We ran HSE06 on r2SCAN geometries (VASP) on He interstitial at the (111) intrinsic stacking fault in aluminium antimonide [F-43m, No. 216] (defect charge of 0) (remark: not checked against measurements) and found that its E_seg at the most favorable fault site, negative for attraction to the fault is -0.119 eV.

We ran r2SCAN ΔSCF on the nearest metal to an H on metal at interstitial H (charge -1) in amorphous In-Zn mixed oxide with a molar In-to-Zn ratio of 2:1 (remark: not checked against measurements; a learned potential made the glass; without the cell's charged background, about 0.2 eV higher per unit of positive charge; some sites aren't minima in HSE06; most sites probably have a lower form) and found that its avg. ΔBE(In 3d) (4 In sites, vs. mean In BE of the defect-free film) is -0.01 eV, its minimum In 3d core-level shift (CLS) across 4 In sites, referenced to the mean In binding energy in the defect-free film is -0.17 eV and its In 3d core-level binding energy shift relative to the In average in the defect-free film (maximum over 4 sites where the atom is In) is 0.23 eV.

We ran scalar-relativistic MP2 on a pair of neutral In and Os atoms in vacuum (lowest electronic state found, relative to the separated-atom limit) (remark: not checked against measurements; lacks spin-orbit coupling, which matters here) and found that its interatomic potential at 1.1 Å is 184.0 eV, its interatomic potential at 1.2 Å is 119.7 eV, its interatomic potential at 1.3 Å is 77.96 eV, its interatomic potential at 1.4 Å is 50.61 eV, its interatomic potential at 1.6 Å is 21.08 eV and its interatomic potential at 1.8 Å is 7.849 eV.

When an interstitial lithium atom in h-boron nitride is calculated with DD-RSH-CAM (remark: a lower state may be missing; this method missed its lab check), the trap level E_t − E_v (+/0) is 6.04 eV and the donor ionization energy (+/0) is 0.69 eV.